Nb5WMo4 (space group P4/mmm), (101) surface, 6.3 Å film / PBEsol (remark: doubtful) / average DOS within approximately ±0.2 eV of the Fermi level 1.010 states/eV per atom